Calculated properties

According to DFT-r2SCAN, WTaNaSi₄O₁₄ (Pc, No. 7) has a modulus of rigidity of 46 GPa and a Young's modulus of 111 GPa.
At the DFT-r2SCAN level, the Sc-Zr compound ScZr (P6̄m2, No. 187) shows a bulk modulus K of 75 GPa.
At the DFT-HSE06 level, Be2Al8SiO16 (R3m) shows a theoretical band-gap energy of 6.99 eV.
At the DFT-r2SCAN level, the manganese cobalt boride MnCoB₂ (Pmn2₁, No. 31) shows a bulk modulus K of 259 GPa.